[DFT-PBE] GaN2Sc in #166: average volume per atom = 10.6 A^3/atom
[DFT-PBEsol] GeSi2C2 in R3m: ΔH_f = 0.22 eV/atom
[DFT-PBEsol] rock-salt MgS in Fm-3m, (001) surface, 15.5 Å film: ionisation energy = 5.48 eV
[PBE+D3(BJ)] HfS4Zr in #12, isolated sheet, 2-layer stack (remark: doubtful): electron band mass = 0.47 mₑ
[DFT-PBE] HfS4Sn(110) surface in #74, 7.7 Å thick layer (remark: doubtful: it includes the strain energy of another functional's geometry): surface energy per unit area = 0.35 J/m^2
[DFT-PBEsol] CsF6RbSn(11-20) surface in #156, 6.2 Å thick layer: ionisation energy = 7.83 eV
[DFT-PBE] C3MoW2 in #187, neutral antisite Mo on the W sublattice, 24-atom simulation cell, with respect to the elemental phases: energy of formation = 0.01 eV
[DFT-PBEsol] GeRu2Si, slab model of the (100) surface, thickness ≈ 10 Å: work function φ = 4.67 eV
[DFT (LDA)] AlN5Sc3Y in #160, C replacing N (site 1 of 5), 1 out of 15 (remark: doubtful: it includes the strain energy of another functional's geometry): substitution energy E_sub = 5.19 eV
[DFT (r2SCAN)] BN (boron nitride) in #42, isolated sheet, 4-layer stack: EA = 1.69 eV [expt.: BN (cubic, F-43m): electron affinity = -0.3 eV]
[DFT (LDA)] arsenopyrite iron arsenic sulfide(001) surface, 10.5 Å thick layer (remark: doubtful): mean nearest-neighbour (NN) spacing = 2.168 Å, geometric slab thickness excluding atomic radii = 8.658 Å, minimum interatomic distance = 2.082 Å
[rigid-ion Morse (force field)] Zn4SnGe3O12 in Cm: average volume per atom = 14.5 A^3/atom
[LAK] GeS2, sheet: ionisation energy = 6.16 eV
[DFT-PBE] Mg2O5Zn3 in #44, N replacing O (site 3 of 3), dopant: N, 20% (remark: doubtful: the moment doesn't fit the electron count, so bands are partly filled on this k-mesh): total magnetic moment per cell = 0.714 Bohr magnetons, largest atomic spin magnetic moment = 0.404 Bohr magnetons
[SevenNet-0 (machine-learned potential)] Cr2Ge6Mo(001) surface in #21, 20.0 Å thick layer: surface energy per unit area = 0.91 J/m^2
[DFT (LDA)] MoTe4W in #8, isolated sheet, 1L (remark: doubtful: it includes the strain energy of another functional's geometry): ΔH_f = -0.13 eV/atom
[DFT-PBEsol] Co, (111) film, about 8 Å thick, with Pd for the outermost Co: magnetization M = 0.96 μB per atom
[DFT-PBE] Sn2SiGe3 in Cm, (010) surface, 6.3 Å film, hydrogen-capped: EA = 3.12 eV
[DFT-PBE] Al5As2P3, slab model of the (100) surface, thickness ≈ 8 Å, indexed as {110} in the underlying cubic cell, N substituted for the outermost As: mean nearest-neighbour (NN) spacing = 2.202 Å, thickness between the outermost atoms = 6.721 Å, substituent–host nearest-neighbor distance in the film = 1.871 Å
[DFT-PBE] Ga4PAs2Sb in Cm: ΔH_f = -0.29 eV/atom
[rev-vdW-DF2] GeSb2Zn in #115, isolated sheet, 2-layer stack: average DOS within approximately ±0.2 eV of the Fermi level = 0.368 states/eV per atom
[DFT-PBE] ZrMoSi in Fmmm, neutral Si vacancy, 24-atom cell, from the pure elements: energy of formation = 3.16 eV
[MACE-MPA-0 (machine-learned potential)] Si2GeSn in R3m, Sb substituting for Sn, 1 in 7: substitution energy E_sub = 0.25 eV
[DFT-PBEsol] Al8Cu2RhTi in #89, neutral vacancy on the Cu sublattice (site 1 of 2), cell size N_atoms = 24: average DOS within approximately ±0.4 eV of the Fermi level = 0.506 states/eV per atom